DFT results

crystal; case; functional; remark; band position (harmonic approximation) [cm⁻¹]
Si(001)-2×1 with all other surface sites capped by H; "band of the Ge-Si stretch of SiH3 bonded to Ge (mixed with the motion of the slab's own bonds; one mode per cell) at the reacting site after the step Si2H6(g) → SiH3* + SiH3* (at neighbouring atoms of two dimers in one row (bare Si and bare Ge)), slab model with a cell area of 2.4 nm²"; DFT-PBEsol; "the product may have lower forms; less sure, as it couples to atoms that were held"; 341